Relaxed structures from a DFT study of interstitial F near the interface of amorphous SiO2 on amorphous InGaZnO4

They can include metastable forms and reference structures, such as a clean host or a free molecule. Learned potentials proposed many of the starting structures, and made any amorphous part.

A periodic cell (FGa20In20O150Si35Zn20, charge -1), relaxed in r2SCAN:
246
Lattice="11 0 0 0 11 0 0 0 26.3236" pbc="T T T"
O 7.015 4.557 0.073
O 4.73 10.287 0.107
O 7.576 9.95 0.171
O 6.701 1.912 0.445
O 4.733 3.907 0.523
O 1.602 7.482 0.544
Zn 0.525 5.777 0.617
Ga 6.27 0.186 0.735
Zn 9.093 2.175 0.725
O 2.6 2.417 0.674
O 2.055 10.422 0.788
In 5.535 5.836 1.001
O 9.63 6.091 0.993
O 6.769 7.482 1.154
O 10.013 9.175 1.165
F 0.177 2.223 1.389
Zn 3.106 3.914 1.927
In 8.745 7.64 1.926
Ga 0.964 8.841 1.861
In 1.861 1.102 2.164
O 1.139 4.736 2.215
O 9.06 3.232 2.335
O 6.047 10.822 2.505
O 4.327 5.47 2.694
Zn 4.578 9.45 2.686
Ga 10.795 3.53 2.878
O 2.676 8.534 2.856
O 10.958 7.573 3.072
O 0.724 10.393 3.131
O 6.003 2.891 3.191
O 3.473 10.994 3.303
O 3.222 2.608 3.414
Zn 7.832 2.492 3.54
Zn 3.637 7.048 3.74
O 8.173 8.59 3.7
Ga 5.537 4.548 3.812
Zn 0.794 5.947 3.839
O 0.711 2.207 3.858
O 7.007 5.661 3.918
Zn 7.368 10.318 3.888
In 4.979 1.274 4.007
O 5.133 8.265 4.223
Ga 2.222 9.936 4.193
O 8.571 0.823 4.274
O 10.376 4.595 4.49
In 10.645 0.616 4.741
In 9.957 8.191 4.818
O 2.397 6.158 4.926
Zn 6.821 7.433 4.852
Ga 2.389 2.255 5.054
In 8.42 4.962 5.337
O 6.118 10.947 5.29
O 1.805 0.507 5.461
O 4.768 4.65 5.479
O 7.282 3.183 5.615
O 2.676 8.998 5.697
O 10.635 9.824 5.803
O 4.165 1.956 5.896
O 8.578 6.977 5.872
Zn 4.995 9.33 5.942
O 0.18 7.01 6.124
O 1.845 3.571 6.329
Zn 10.848 3.67 6.271
Ga 3.13 4.987 6.274
In 7.893 1.254 6.385
O 10.083 1.875 6.368
Ga 1.893 7.528 6.488
Ga 5.612 3.54 6.744
O 6.183 7.952 6.918
O 9.422 4.773 7.29
In 1.992 10.475 7.291
O 3.008 6.395 7.441
O 8.175 10.475 7.42
Ga 9.987 6.618 7.514
Ga 4.455 1.003 7.557
O 6.088 1.844 7.62
O 4.244 10.171 7.565
O 6.562 4.928 7.693
Zn 10.037 9.816 7.662
O 3.991 3.917 7.911
Ga 7.504 8.816 7.855
O 1.559 8.613 8.184
O 2.74 1.258 8.263
Zn 5.622 6.612 8.334
O 9.196 8.114 8.305
Zn 10.339 1.671 8.368
Ga 2.368 3.041 8.416
O 8.447 2.211 8.473
O 0.3 10.996 8.493
Ga 7.949 4.032 8.587
O 0.541 3.232 8.794
O 0.341 6.151 8.792
Ga 6.766 1.476 9.428
In 2.269 6.961 9.391
O 4.342 7.637 9.48
O 6.826 9.099 9.566
O 5.021 0.709 9.734
Ga 10.761 4.665 9.67
In 4.744 9.625 9.703
Zn 4.815 4.114 9.818
O 6.6 3.31 9.937
O 8.925 4.883 9.938
Zn 0.913 9.644 9.987
O 3.108 3.059 10.239
O 6.268 6.114 10.435
O 3.458 5.579 10.586
O 2.823 10.112 10.729
O 7.665 0.704 10.86
In 3.132 1.131 10.918
In 8.342 9.63 10.86
O 10.296 10.311 10.867
O 1.371 7.998 11.091
Ga 7.911 5.844 11.214
O 0.518 4.973 11.335
Ga 4.764 6.74 11.308
O 9.767 2.518 11.422
Zn 2.351 4.273 11.526
O 8.962 7.287 11.658
Ga 10.566 0.89 11.812
In 7.736 2.684 11.789
O 1.264 1.584 11.953
O 4.745 8.497 12.039
In 0.125 6.901 12.347
O 5.718 2.513 12.361
Zn 10.572 3.83 12.622
O 7.606 4.652 12.595
In 2.683 8.935 12.701
O 7.555 9.469 12.788
O 3.597 1.105 13.02
O 4.556 5.717 13.078
O 9.917 0.058 13.405
O 2.175 6.867 13.396
Si 5.093 1.531 13.524
O 2.438 4.167 13.461
Zn 8.498 7.902 13.527
Ga 5.746 9.195 13.51
Zn 7.897 0.218 13.63
O 5.919 0.129 13.655
O 10.235 5.494 13.658
O 10.389 8.39 13.693
O 1.36 10.158 13.752
In 5.941 4.213 13.886
Si 3.103 5.622 13.893
In 1.9 2.015 13.968
O 8.206 2.098 13.997
Si 10.824 9.887 14.133
O 10.851 2.676 14.15
O 6.653 7.763 14.396
O 4.072 9.207 14.499
O 5.058 2.526 14.774
Si 9.45 2.535 14.968
Si 9.748 5.439 15.196
O 8.65 6.637 15.425
O 9.069 4.013 15.533
O 6.342 5.301 15.524
O 3.409 5.641 15.486
Si 6.998 6.728 15.615
O 10.368 10.026 15.7
O 2.085 2.002 15.957
Si 4.048 9.679 16.064
O 9.696 1.54 16.217
O 0.025 5.651 16.151
O 5.378 10.573 16.271
O 2.738 10.508 16.49
O 7.894 10.732 16.488
Si 9.496 10.996 16.649
Si 3.594 5.11 17.009
O 6.642 7.403 17.039
Si 2.466 0.993 17.124
O 4.407 3.739 17.061
O 4.203 8.446 17.084
Si 6.507 0.172 17.234
O 6.317 1.774 17.358
O 2.1 4.925 17.634
Si 0.58 5.475 17.644
Si 4.972 2.513 17.916
Si 5.251 7.499 17.867
O 3.791 1.409 17.981
O 4.448 6.108 17.966
O 1.28 0.91 18.224
O 9.932 10.742 18.176
O 0.553 6.963 18.293
O 10.616 4.498 18.511
O 6.442 10.55 18.73
Si 10.935 0.668 19.054
O 10.102 2.03 19.324
O 5.722 8.088 19.312
O 5.38 3.052 19.397
O 2.59 8.101 19.589
Si 1.165 7.34 19.726
Si 10.387 3.538 19.793
Si 5.842 9.614 19.895
O 4.31 9.967 20.311
O 3.167 3.921 20.486
O 1.411 5.975 20.54
O 0.17 8.327 20.534
O 0.283 10.962 20.457
O 0.707 3.474 20.71
Si 4.761 3.812 20.664
O 9.181 4.084 20.745
O 5.274 5.346 20.803
Si 3.328 8.809 20.855
Si 1.828 4.535 21.117
O 6.685 9.786 21.252
Si 0.606 9.667 21.352
O 4.078 7.644 21.709
O 2.179 9.535 21.729
O 5.097 3.004 22.019
Si 5.047 6.388 22.021
Si 8.908 3.904 22.333
O 6.521 6.922 22.35
O 7.667 2.909 22.552
O 1.965 4.743 22.706
O 10.822 9.764 22.741
O 8.919 7.949 22.764
Si 6.737 10.329 22.799
O 6.093 0.808 22.955
Si 6.202 2.41 23.034
O 10.254 3.41 23.071
O 8.545 5.338 23.053
O 8.33 10.518 23.088
Si 7.862 6.819 23.201
O 4.434 5.55 23.287
Si 9.416 9.371 23.389
O 6.062 9.308 23.828
Si 3.014 5.017 23.895
O 5.899 2.958 24.527
Si 10.666 3.457 24.652
O 3.124 3.602 24.683
O 2.489 6.259 24.806
O 7.57 6.895 24.8
O 0.851 2.393 24.908
O 2.996 0.816 25.023
O 9.599 9.203 24.976
O 2.868 9.025 25.083
O 0 4.974 25.179
Si 2.398 2.314 25.397
O 9.239 3.216 25.414
In 8.785 5.303 25.651
In 6.209 8.441 25.656
Si 2.821 7.532 25.758
Si 3.144 10.43 25.893
Si 6.043 3.263 26.118
O 9.631 0.566 26.317
O 4.375 7.298 26.263
Si 9.259 10.058 26.321

A periodic cell (FGa20In20O150Si35Zn20, charge -1), relaxed in r2SCAN:
246
Lattice="11 0 0 0 11 0 0 0 26.3236" pbc="T T T"
O 4.775 10.365 0
Si 9.299 10.043 0.131
O 7.61 9.932 0.189
O 6.826 1.872 0.39
O 1.443 7.654 0.401
O 9.775 0.508 0.458
Zn 8.896 2.126 0.603
O 4.674 3.547 0.596
F 2.826 5.458 0.641
Zn 0.557 5.796 0.62
Ga 6.295 0.163 0.722
O 2.069 2.565 0.734
In 5.083 5.737 0.768
O 2.165 10.532 0.81
O 9.565 6.052 1.061
O 6.486 7.401 1.133
O 9.918 8.997 1.227
In 8.459 7.535 1.872
Ga 0.861 8.709 1.889
Zn 2.909 3.951 1.969
In 1.907 1.051 2.201
O 9.021 3.22 2.189
O 0.95 4.735 2.302
O 6.059 10.77 2.487
O 4.394 5.404 2.729
Zn 4.628 9.36 2.68
O 2.76 8.438 2.786
Ga 10.634 3.604 2.922
O 0.05 7.49 3.142
O 0.75 10.238 3.115
O 6.03 2.822 3.205
O 3.52 10.926 3.348
O 0.426 2.007 3.351
O 3.123 2.557 3.438
Zn 7.871 2.44 3.477
Zn 3.697 6.969 3.711
O 8.138 8.508 3.689
Ga 5.617 4.516 3.78
Zn 0.811 5.885 3.945
Zn 7.401 10.264 3.863
In 5.033 1.2 4.008
O 7.075 5.629 3.977
Ga 2.264 9.79 4.098
O 8.565 0.793 4.241
O 5.145 8.229 4.284
O 10.335 4.498 4.583
In 10.651 0.585 4.663
In 9.96 8.149 4.774
Zn 6.829 7.39 4.909
O 2.452 6.143 4.951
Ga 2.551 2.209 5.162
O 6.182 10.893 5.293
O 1.736 0.57 5.408
In 8.404 4.93 5.449
O 4.803 4.566 5.456
O 7.304 3.131 5.623
O 2.631 9.011 5.692
O 10.538 9.82 5.768
O 4.25 1.874 5.92
O 8.62 6.964 5.922
Zn 5.041 9.315 5.963
O 0.21 6.987 6.114
O 10.102 1.831 6.331
O 1.887 3.554 6.304
Ga 3.194 4.973 6.278
In 7.918 1.203 6.356
Zn 10.873 3.624 6.36
Ga 1.922 7.504 6.493
Ga 5.66 3.491 6.738
O 6.219 7.927 6.957
In 1.992 10.477 7.232
O 9.461 4.761 7.351
O 3.044 6.375 7.452
Ga 10.007 6.634 7.509
O 8.157 10.496 7.522
Ga 4.505 0.954 7.65
O 6.136 1.808 7.625
Zn 10.033 9.818 7.641
O 4.251 10.13 7.566
O 6.607 4.902 7.677
O 4.027 3.886 7.908
Ga 7.525 8.805 7.902
O 2.75 1.242 8.226
O 1.595 8.608 8.175
Zn 10.359 1.638 8.349
O 9.226 8.121 8.335
Ga 2.399 3.025 8.422
Zn 5.658 6.585 8.36
O 8.494 2.203 8.482
O 0.323 10.976 8.467
Ga 7.974 4.012 8.618
O 0.561 3.234 8.746
O 0.363 6.158 8.792
Ga 6.834 1.439 9.41
In 2.29 6.948 9.393
O 4.359 7.61 9.497
Ga 10.774 4.664 9.647
O 6.835 9.053 9.613
O 5.041 0.69 9.698
In 4.758 9.595 9.722
Zn 4.84 4.086 9.829
O 6.624 3.276 9.934
O 8.944 4.867 9.967
Zn 0.932 9.625 9.959
O 3.125 3.029 10.237
O 6.278 6.077 10.438
O 3.476 5.548 10.584
O 2.845 10.098 10.736
O 7.676 0.673 10.868
In 3.144 1.111 10.938
In 8.369 9.599 10.885
O 10.32 10.297 10.854
O 1.388 7.99 11.088
Ga 7.922 5.829 11.229
O 0.535 4.955 11.318
Ga 4.774 6.717 11.314
O 9.771 2.495 11.418
Zn 2.363 4.253 11.524
O 8.965 7.283 11.664
Ga 10.577 0.872 11.806
In 7.74 2.657 11.797
O 1.274 1.575 11.95
O 4.755 8.479 12.046
In 0.138 6.89 12.334
O 5.716 2.497 12.356
Zn 10.579 3.817 12.601
O 7.61 4.631 12.6
In 2.692 8.924 12.712
O 7.575 9.455 12.816
O 3.604 1.092 13.032
O 4.567 5.702 13.079
O 9.928 0.044 13.398
O 2.185 6.853 13.389
Si 5.104 1.517 13.528
O 2.451 4.152 13.458
Zn 8.512 7.883 13.546
Ga 5.755 9.182 13.517
O 5.93 0.116 13.648
O 10.24 5.482 13.635
Zn 7.909 0.202 13.661
O 10.409 8.377 13.689
O 1.37 10.152 13.761
In 5.949 4.198 13.892
Si 3.112 5.609 13.891
In 1.903 2.004 13.972
O 8.216 2.088 13.999
O 10.861 2.673 14.137
Si 10.832 9.876 14.135
O 6.639 7.738 14.393
O 4.077 9.21 14.505
O 5.082 2.509 14.779
Si 9.465 2.534 14.962
Si 9.759 5.439 15.177
O 8.651 6.632 15.396
O 9.09 4.013 15.526
O 6.354 5.278 15.533
O 3.417 5.636 15.482
Si 6.998 6.711 15.612
O 10.357 10.015 15.697
O 2.105 2.001 15.956
O 0.035 5.681 16.123
Si 4.055 9.685 16.071
O 9.721 1.538 16.206
O 5.375 10.595 16.272
O 2.743 10.507 16.506
O 7.891 10.76 16.472
Si 9.496 -0.001 16.645
Si 3.588 5.111 17.01
O 6.655 7.388 17.037
Si 2.469 0.996 17.133
O 4.389 3.732 17.06
O 4.226 8.448 17.084
Si 6.507 0.184 17.241
O 6.31 1.783 17.398
O 2.089 4.948 17.626
Si 0.575 5.515 17.625
Si 4.959 2.526 17.942
Si 5.263 7.491 17.867
O 3.784 1.414 18.006
O 4.453 6.104 17.963
O 1.267 0.924 18.213
O 9.925 10.755 18.175
O 0.563 7.01 18.261
O 10.585 4.553 18.479
O 6.464 10.528 18.72
Si 10.916 0.708 19.042
O 10.074 2.073 19.266
O 5.74 8.068 19.312
O 5.354 3.102 19.412
O 2.6 8.113 19.589
Si 1.152 7.391 19.705
Si 10.344 3.58 19.752
Si 5.877 9.592 19.894
O 4.352 9.961 20.319
O 3.133 4.031 20.425
O 0.26 0.038 20.462
O 1.332 6.028 20.539
O 0.165 8.407 20.484
O 0.669 3.51 20.662
Si 4.713 3.862 20.674
O 9.122 4.116 20.687
O 5.283 5.37 20.881
Si 3.333 8.831 20.854
Si 1.777 4.582 21.082
O 6.752 9.742 21.233
Si 0.604 9.729 21.331
O 4.053 7.665 21.73
O 2.181 9.596 21.689
O 4.966 3.012 22.021
Si 5.017 6.416 22.092
Si 8.82 3.979 22.276
O 7.547 3.025 22.51
O 6.471 6.977 22.467
O 1.906 4.732 22.672
O 10.838 9.806 22.728
O 6.088 0.817 22.787
O 8.903 8.041 22.848
Si 6.774 10.353 22.758
Si 6.119 2.41 22.977
O 10.155 3.457 23.015
O 8.521 5.42 22.99
O 8.353 10.606 23.087
O 4.354 5.583 23.336
Si 7.86 6.885 23.251
Si 9.443 9.469 23.428
O 6.11 9.373 23.826
Si 2.869 5.152 23.891
O 5.805 2.809 24.511
O 2.287 6.529 24.544
Si 10.572 3.488 24.589
O 0.75 2.407 24.796
O 2.945 3.803 24.799
O 7.614 6.938 24.86
O 2.794 9.222 25.018
O 9.699 9.413 25.012
O 3.023 1.037 25.121
O 10.893 4.972 25.201
Si 2.248 2.462 25.447
O 9.146 3.188 25.351
Si 2.68 7.69 25.618
In 6.14 8.446 25.628
In 8.686 5.268 25.737
Si 3.17 10.576 25.869
O 4.265 7.399 26.027
Si 5.984 3.16 26.086
O 6.792 4.584 26.256

A periodic cell (FGa20In20O150Si35Zn20, charge +1), relaxed in r2SCAN:
246
Lattice="11 0 0 0 11 0 0 0 26.3236" pbc="T T T"
Si 9.356 10.008 0.066
O 4.751 10.265 0.107
O 7.66 9.932 0.187
O 9.845 0.485 0.299
O 6.737 1.825 0.297
Zn 0.393 5.973 0.288
Zn 8.824 2.017 0.445
O 4.717 3.696 0.488
O 1.603 7.47 0.511
Ga 6.299 0.114 0.727
O 2.208 2.542 0.743
O 2.088 10.427 0.817
In 5.467 5.773 0.885
O 9.555 6.029 0.878
O 6.702 7.429 1.125
O 10.052 9.006 1.173
Zn 3.447 3.595 1.945
In 8.681 7.533 1.901
Ga 0.958 8.734 1.908
O 8.813 3.143 1.988
F 0.721 4.681 2.005
In 1.827 1.017 2.192
O 6.088 10.804 2.501
O 4.348 5.371 2.628
Ga 10.419 3.532 2.699
Zn 4.631 9.411 2.695
O 2.724 8.464 2.838
O 0.259 1.998 3.149
O 5.893 2.846 3.14
O 10.986 7.451 3.094
O 0.742 10.25 3.159
O 3.514 10.96 3.306
O 3.025 2.536 3.483
Zn 7.783 2.485 3.47
Zn 3.738 6.997 3.697
O 8.188 8.549 3.651
Ga 5.562 4.526 3.826
Zn 7.434 10.297 3.868
O 6.985 5.653 4.006
In 5.051 1.17 4.062
O 8.548 0.854 4.247
O 9.717 4.501 4.167
Zn 0.846 6.097 4.154
O 5.162 8.251 4.24
Ga 2.267 9.87 4.154
In 10.641 0.678 4.68
O 0.073 4.44 4.794
In 9.966 8.238 4.788
Zn 6.861 7.464 4.869
O 2.559 6.198 4.974
Ga 2.598 2.257 5.257
O 6.177 10.848 5.295
O 1.74 0.629 5.394
O 4.769 4.544 5.476
O 7.198 3.072 5.551
In 8.123 4.975 5.682
O 2.7 9.075 5.718
O 10.595 9.887 5.769
O 8.647 6.999 5.883
O 4.297 1.878 5.958
Zn 5.037 9.305 6.008
O 0.272 7.072 6.076
Ga 3.222 5.03 6.343
In 7.937 1.226 6.387
O 10.101 1.858 6.367
O 1.977 3.579 6.425
Zn 10.914 3.612 6.624
Ga 1.976 7.59 6.564
Ga 5.602 3.42 6.76
O 6.24 7.922 6.959
O 9.467 4.804 7.335
In 2 10.522 7.263
O 3.093 6.436 7.49
Ga 10.051 6.656 7.477
O 8.191 10.484 7.476
O 6.687 4.882 7.567
O 4.258 10.118 7.625
O 6.159 1.773 7.662
Zn 10.06 9.828 7.651
Ga 4.529 0.924 7.756
Ga 7.544 8.816 7.919
O 4.096 3.92 7.965
O 2.759 1.278 8.21
O 1.594 8.638 8.178
O 9.257 8.124 8.304
Zn 10.334 1.617 8.445
Ga 2.426 3.059 8.445
Zn 5.655 6.626 8.39
O 8.498 2.225 8.496
O 0.336 10.994 8.493
O 0.547 3.264 8.73
Ga 7.954 4.016 8.682
O 0.408 6.145 8.736
In 2.287 6.981 9.438
Ga 6.826 1.46 9.459
O 4.351 7.637 9.53
O 6.861 9.084 9.625
O 5.024 0.713 9.74
Ga 10.775 4.705 9.663
In 4.778 9.606 9.823
O 6.62 3.304 9.944
Zn 4.834 4.107 9.909
O 8.946 4.93 9.956
Zn 0.925 9.673 10.02
O 3.105 3.046 10.253
O 6.263 6.08 10.404
O 3.466 5.564 10.604
O 2.834 10.126 10.767
O 7.667 0.691 10.89
O 10.302 10.358 10.864
In 3.117 1.137 10.996
In 8.365 9.621 10.957
O 1.364 8.018 11.092
Ga 7.909 5.861 11.238
O 0.527 4.994 11.323
Ga 4.772 6.733 11.334
O 9.752 2.532 11.418
Zn 2.345 4.273 11.548
O 8.934 7.326 11.673
Ga 10.559 0.915 11.854
In 7.729 2.652 11.866
O 1.254 1.63 11.974
O 4.774 8.517 12.039
O 5.687 2.516 12.35
In 0.133 6.923 12.365
Zn 10.56 3.85 12.61
O 7.582 4.654 12.593
In 2.694 8.95 12.745
O 7.58 9.488 12.883
O 3.583 1.115 13.067
O 4.566 5.734 13.078
O 9.908 0.072 13.427
O 2.184 6.883 13.386
Si 5.089 1.541 13.539
O 2.445 4.185 13.473
Ga 5.754 9.202 13.545
O 10.21 5.512 13.634
Zn 8.505 7.895 13.584
O 5.915 0.142 13.661
O 10.402 8.408 13.696
O 1.359 10.189 13.748
Zn 7.894 0.208 13.809
In 5.938 4.229 13.916
Si 3.111 5.641 13.899
In 1.887 2.044 14.007
O 8.202 2.118 14.033
O 10.842 2.702 14.141
Si 10.829 9.904 14.148
O 6.612 7.73 14.393
O 4.067 9.209 14.506
O 5.078 2.538 14.784
Si 9.459 2.567 14.989
Si 9.753 5.473 15.187
O 8.643 6.665 15.405
O 9.092 4.048 15.55
O 3.431 5.669 15.483
O 6.362 5.286 15.561
Si 6.986 6.729 15.628
O 10.378 10.038 15.714
O 2.07 2.021 15.987
O 0.045 5.727 16.106
Si 4.042 9.68 16.078
O 9.718 1.56 16.222
O 5.383 10.561 16.27
O 7.897 10.768 16.431
O 2.736 10.52 16.488
Si 9.502 0.016 16.652
O 4.383 3.735 17.037
Si 3.593 5.119 17.005
O 6.639 7.419 17.043
Si 2.458 0.997 17.14
O 4.193 8.443 17.093
Si 6.512 0.172 17.226
O 6.31 1.771 17.358
O 2.091 4.956 17.611
Si 0.584 5.535 17.606
Si 4.963 2.521 17.901
Si 5.246 7.498 17.873
O 3.789 1.411 17.991
O 4.457 6.1 17.971
O 1.27 0.9 18.234
O 9.903 10.765 18.186
O 0.578 7.015 18.271
O 10.586 4.566 18.443
O 6.484 10.527 18.714
Si 10.908 0.709 19.049
O 10.078 2.083 19.258
O 5.72 8.076 19.32
O 5.375 3.096 19.368
O 2.611 8.142 19.587
Si 10.347 3.597 19.712
Si 1.173 7.401 19.707
Si 5.881 9.6 19.888
O 4.365 9.985 20.336
O 3.123 3.987 20.385
O 0.236 0.046 20.479
O 0.178 8.406 20.492
O 0.655 3.543 20.646
Si 4.707 3.846 20.612
O 9.118 4.141 20.646
O 1.386 6.05 20.561
O 5.243 5.364 20.826
Si 3.338 8.854 20.854
Si 1.794 4.579 21.055
O 6.754 9.736 21.238
Si 0.609 9.734 21.328
O 4.045 7.674 21.738
O 2.185 9.614 21.697
O 4.975 2.995 21.963
Si 5.011 6.412 22.031
Si 8.836 3.932 22.22
O 6.489 6.952 22.359
O 7.568 2.975 22.451
O 1.955 4.691 22.66
O 10.836 9.792 22.73
O 6.083 0.798 22.818
O 8.919 7.985 22.785
Si 6.756 10.328 22.763
Si 6.126 2.396 22.909
O 10.178 3.376 22.936
O 8.523 5.355 23.009
O 8.332 10.546 23.129
Si 7.853 6.848 23.165
O 4.395 5.572 23.31
Si 9.441 9.408 23.393
O 6.06 9.355 23.833
Si 2.949 5.053 23.863
O 5.807 2.877 24.429
Si 10.596 3.417 24.502
O 2.375 6.337 24.708
O 0.778 2.364 24.822
O 3.003 3.704 24.781
O 7.567 6.9 24.774
O 10.898 4.941 25.034
O 9.684 9.269 24.983
O 2.859 9.08 25.084
O 3.023 0.925 25.163
O 9.173 3.145 25.266
Si 2.284 2.383 25.437
In 8.697 5.231 25.529
In 6.231 8.423 25.613
Si 2.804 7.561 25.686
Si 3.163 10.467 25.919
Si 6.009 3.162 25.994
O 6.903 4.516 26.241
O 4.351 7.249 26.162

A periodic cell (FGa20In20O150Si35Zn20, charge +1), relaxed in r2SCAN:
246
Lattice="11 0 0 0 11 0 0 0 26.3236" pbc="T T T"
Si 9.357 10.027 0.105
O 7.669 9.93 0.205
O 9.841 0.494 0.391
O 6.845 1.848 0.383
O 4.716 3.633 0.437
O 1.52 7.546 0.531
Zn 9.015 2.125 0.578
Zn 0.39 5.849 0.583
F 1.397 2.312 0.66
O 3.488 2.929 0.711
Ga 6.352 0.132 0.763
In 5.358 5.841 0.843
O 2.357 10.612 0.945
O 9.47 6.017 0.997
O 6.606 7.479 1.114
O 9.997 9.002 1.221
In 8.567 7.562 1.915
Ga 0.859 8.657 1.999
O 9.001 3.185 2.179
O 0.918 4.741 2.192
In 1.957 1.039 2.348
O 6.03 10.757 2.512
O 4.398 5.396 2.632
Zn 2.727 4.27 2.758
Zn 4.586 9.375 2.784
Ga 10.612 3.59 2.898
O 2.676 8.432 2.9
O 5.974 2.808 3.147
O 10.887 7.446 3.143
O 0.734 10.231 3.17
O 0.41 2.005 3.366
Zn 7.838 2.43 3.478
O 3.526 10.914 3.502
O 3.062 2.54 3.563
O 8.1 8.507 3.714
Ga 5.613 4.493 3.787
Zn 3.634 6.975 3.814
Zn 7.379 10.261 3.898
O 7.049 5.621 3.958
In 5.066 1.196 4.093
Zn 0.616 5.912 4.096
Ga 2.214 9.812 4.224
O 8.543 0.784 4.258
O 5.096 8.175 4.317
O 2.468 5.625 4.55
O 10.289 4.454 4.561
In 10.621 0.586 4.697
In 9.893 8.196 4.825
Zn 6.808 7.366 4.944
Ga 2.555 2.148 5.311
O 6.166 10.846 5.332
O 4.797 4.553 5.448
O 1.716 0.522 5.464
In 8.347 4.884 5.471
O 7.256 3.085 5.565
O 2.621 8.954 5.756
O 10.584 9.805 5.815
O 8.627 6.912 5.907
O 4.272 1.867 5.982
O 0.237 6.921 6.028
Zn 5.024 9.28 6.03
Ga 3.142 4.952 6.218
In 7.924 1.213 6.404
O 10.096 1.809 6.36
O 1.86 3.516 6.374
Zn 10.857 3.595 6.388
Ga 1.776 7.627 6.689
Ga 5.62 3.486 6.773
O 6.245 7.913 6.965
O 9.467 4.729 7.324
O 2.951 6.388 7.312
In 2.011 10.504 7.332
Ga 9.987 6.584 7.478
O 8.171 10.48 7.517
O 6.648 4.888 7.632
O 4.223 10.119 7.611
Ga 4.53 0.932 7.748
O 6.146 1.813 7.653
Zn 10.04 9.837 7.702
O 4.02 3.939 7.918
Ga 7.536 8.803 7.938
O 2.761 1.28 8.235
O 9.249 8.096 8.278
O 1.544 8.629 8.26
Zn 10.361 1.651 8.424
Zn 5.717 6.57 8.403
O 8.496 2.202 8.49
Ga 2.4 3.058 8.458
O 0.328 10.992 8.519
Ga 7.962 4.002 8.654
O 0.39 6.141 8.728
O 0.557 3.239 8.787
Ga 6.835 1.447 9.447
In 2.297 6.918 9.428
O 4.343 7.59 9.452
O 6.853 9.043 9.645
O 5.042 0.674 9.713
Ga 10.775 4.687 9.657
In 4.769 9.563 9.812
O 6.627 3.286 9.946
Zn 4.842 4.077 9.883
O 8.945 4.929 9.934
Zn 0.906 9.647 10.063
O 3.134 3.031 10.257
O 6.271 6.075 10.426
O 3.469 5.541 10.596
O 2.836 10.105 10.753
O 7.664 0.673 10.885
O 10.292 10.333 10.889
In 3.116 1.117 10.98
In 8.349 9.616 10.979
O 1.386 7.984 11.092
Ga 7.92 5.839 11.242
O 0.532 4.988 11.316
Ga 4.774 6.699 11.34
O 9.746 2.519 11.418
Zn 2.343 4.242 11.546
O 8.94 7.309 11.678
Ga 10.552 0.904 11.859
In 7.724 2.624 11.867
O 1.254 1.612 11.964
O 4.77 8.492 12.01
O 5.682 2.505 12.347
In 0.136 6.913 12.367
Zn 10.554 3.846 12.599
O 7.595 4.63 12.594
In 2.692 8.931 12.743
O 7.588 9.475 12.91
O 3.578 1.097 13.054
O 4.564 5.709 13.072
O 9.905 0.065 13.439
O 2.187 6.867 13.389
Si 5.083 1.523 13.53
O 2.443 4.167 13.47
Ga 5.755 9.184 13.527
O 5.914 0.127 13.639
O 10.222 5.504 13.635
Zn 8.51 7.873 13.587
O 10.408 8.399 13.704
O 1.36 10.181 13.741
Zn 7.888 0.189 13.877
In 5.942 4.202 13.912
Si 3.11 5.621 13.896
In 1.885 2.024 14.003
O 8.199 2.109 14.039
O 10.843 2.697 14.126
Si 10.832 9.897 14.153
O 6.587 7.693 14.367
O 4.067 9.209 14.484
O 5.071 2.513 14.78
Si 9.464 2.568 14.981
Si 9.755 5.471 15.186
O 8.633 6.658 15.384
O 9.096 4.045 15.546
O 3.429 5.654 15.478
O 6.365 5.258 15.556
Si 6.974 6.707 15.609
O 10.393 10.04 15.725
O 2.059 2.011 15.985
O 0.034 5.737 16.116
Si 4.044 9.681 16.058
O 9.741 1.571 16.217
O 5.386 10.563 16.247
O 7.902 10.799 16.369
O 2.741 10.519 16.478
Si 9.51 0.031 16.643
O 4.374 3.728 17.037
Si 3.583 5.111 17.003
O 6.634 7.403 17.02
Si 2.452 0.991 17.141
O 4.197 8.437 17.059
Si 6.519 0.181 17.194
O 6.301 1.774 17.358
O 2.081 4.948 17.606
Si 0.584 5.557 17.616
Si 4.955 2.521 17.91
Si 5.242 7.493 17.852
O 3.78 1.409 17.995
O 4.444 6.1 17.962
O 1.26 0.878 18.232
O 9.868 10.803 18.19
O 0.613 7.049 18.25
O 10.579 4.615 18.475
O 6.536 10.51 18.666
Si 10.894 0.73 19.055
O 10.102 2.125 19.268
O 5.722 8.08 19.29
O 5.369 3.111 19.372
O 2.641 8.214 19.547
Si 10.349 3.639 19.741
Si 1.223 7.437 19.681
Si 5.922 9.602 19.848
O 4.42 10.037 20.299
O 3.125 3.944 20.434
O 0.198 0.057 20.485
O 1.481 6.079 20.506
O 0.22 8.415 20.49
Si 4.716 3.867 20.625
O 0.65 3.603 20.683
O 9.119 4.17 20.683
O 5.206 5.403 20.816
Si 3.369 8.926 20.815
Si 1.817 4.616 21.073
O 6.822 9.712 21.18
Si 0.625 9.754 21.324
O 4.075 7.75 21.699
O 2.215 9.691 21.652
O 5.047 3.043 21.978
Si 5.019 6.478 22.009
Si 8.854 3.971 22.263
O 6.516 6.977 22.316
O 7.637 2.945 22.491
O 6.114 0.773 22.711
O 1.964 4.796 22.67
O 10.876 9.77 22.739
Si 6.808 10.309 22.701
Si 6.183 2.361 22.876
O 8.94 7.981 22.858
O 10.207 3.498 22.996
O 8.472 5.367 23.062
O 8.373 10.549 23.098
Si 7.831 6.873 23.2
O 4.397 5.697 23.314
Si 9.477 9.419 23.417
O 6.109 9.331 23.76
Si 2.924 5.254 23.87
O 5.86 2.75 24.431
Si 10.677 3.564 24.548
O 2.322 6.587 24.6
O 0.959 2.618 24.718
O 7.503 6.915 24.805
O 3.025 3.997 24.892
O 9.72 9.337 25.01
O 10.89 5.09 25.131
O 3.052 1.111 25.213
O 2.808 9.255 25.152
O 9.266 3.217 25.356
Si 2.392 2.601 25.564
In 8.684 5.287 25.59
In 6.166 8.499 25.595
Si 2.704 7.714 25.697
Si 3.248 10.643 25.929
Si 6.092 3.083 25.964
O 4.253 7.346 26.177
O 6.803 4.521 26.256
O 4.874 10.376 26.256
